DFT results

Within HSE06, Li on Zn's site next to Zn on Ga's site in InGaZnO4 [P2/m] (Ga and Zn ordered in rows, charge +1, spin 3/2, about C1 symmetry, nucleus: Zn with 5 O at 1.94 to 2.20 Å, part of the defect, 5.18 Å from the atom with the most spin) (remark: the isotropic part lacks core polarization) is found to have a smallest-magnitude principal value of the ⁶⁷Zn hyperfine tensor of -8.16 MHz, a middle ⁶⁷Zn A-tensor principal value (ordered by magnitude) of -8.85 MHz and a principal component of A(⁶⁷Zn) with the largest absolute value of -8.98 MHz.